First-principles data

[ωB97X-D3(BJ)] gas-phase protonolysis TS for MoO2F2 + H2O2 → MoO2(OOH)F + HF, singlet PES: r(Mo–F) for the bond being broken = 2.17 Å, Mayer bond order for the Mo-F bond being cleaved = 0.41, r(H–O) for the bond being broken = 1.20 Å, Mayer bond order for the H-O bond being cleaved = 0.50, length of the forming Mo–O bond = 2.12 Å, Mayer bond order of the developing molybdenum–oxygen bond = 0.68